Computed values

HSE06-D3(BJ)//r2SCAN+rVV10 with a ωB97M-V cluster correction predicts that the reaction O-Ge(OMe)3* + Se(SiMe3)2 → O-Ge(OMe)2(Se(SiMe3))* + SiMe3(OMe) (ligand swap with a co-reactant; following O-H* + Ge(OMe)4 → O-Ge(OMe)3* + MeOH; the grafted Ge is bonded to one O of the surface) on hydroxylated α-cristobalite SiO2(101) (single silanols, 4.9 OH/nm²) (1.63 nm² surface cell) (remark: not checked against measurements) has an energy change on reactant adsorption (adsorbed minus separated) of -0.74 eV, an energy of reaction ΔEr (reactants and products both separated) of -1.00 eV, a reaction energy from isolated reactants to adsorbed products (before desorption) of -1.52 eV and a ΔE_des (gaseous product) of 0.53 eV.